* gaseous NbO(OMe)3, name: trimethoxooxoniobium: ωB97M-V//ωB97X-D3(BJ) (remark: not checked against measurements) vertical ionization potential 10.29 eV, AIE 9.50 eV, EA_ad 0.07 eV, E(neutral) − E(anion) at the anion's equilibrium geometry 1.22 eV
* BHI2 on Mo(321): RPBE//rev-vdW-DF2 (remark: the same calculation in rev-vdW-DF2 missed its lab check; some starts fell apart, so it may be short-lived) energy of adsorption (negative = exothermic) -0.53 eV, formation energy relative to HI(g), BH3(g) and H2(g) -1.68 eV
* Ti2InC MAX phase: RPBE + Boltzmann transport (remark: the same calculation in r2SCAN missed its lab check) phonon-limited electron mean free path at 295 K along the a axis, calculated as ρλ divided by the phonon-limited resistivity 16.3 nm, EMFP at 295 K, ∥ c (ρλ product / phonon-limited resistivity) 17.7 nm, current-weighted electron mean free path along the a axis at 295 K 18.2 nm, c-axis electron mean free path at 295 K (current-weighted average) 17.9 nm
* reaction MoO2I2(g) → MoO2I(g) + I(g): ωB97M-V//ωB97X-D3(BJ) (remark: not checked against measurements) dissociation energy at 0 K 2.66 eV
* distorted cubic TaN(100) without adsorbates, Si atom (in C6H15NSi; bonded to H and N, and to N and 3 Ta of the surface) of reacted SiH3(NiPr2) (split into C6H16NSi (on N and Ta) and H (on Ta)), coverage 0.65 per nm²: r2SCAN+rVV10 (remark: the thin slab distorts; the surface is metastable, as it has a lower form; other products may be lower) bonded Si–H distance 1.48 Å, bonded Si–N distance 1.90 Å, distance from adsorbate Si to the bonded surface N atom 1.72 Å, minimum Si–Ta bond distance to the substrate 2.57 Å, maximum Si–Ta bond distance to the substrate 2.87 Å, z coordinate relative to the highest non-hydrogen atom of the slab without adsorbate 1.5 Å
* gas-phase dissociative electron attachment e⁻ + AlBr3(NCMe) → AlBr2(NCMe) + Br⁻, NCMe: acetonitrile: ωB97M-V//ωB97X-D3(BJ) (remark: not checked against measurements) Eth (thermochemical, 0 K) 1.33 eV
* gas-phase cleavage of the parent ion HfF4⁺ into the fragment ion HfF3⁺ and atomic F: ωB97M-V//ωB97X-D3(BJ) (remark: not checked against measurements) dissociation energy D_0 0.90 eV
* intermediate of the gas-phase ligand exchange Ir(acac)(CO)2 + AlCl3 → IrCl(CO)2 + Al(acac)Cl2, singlet, with both the old and the new bonds; acac: acetylacetonate: PBE0-D3(BJ)//ωB97X-D3(BJ) (remark: not checked against measurements) 298 K enthalpy referenced to the isolated reactants -127.9 kJ mol⁻¹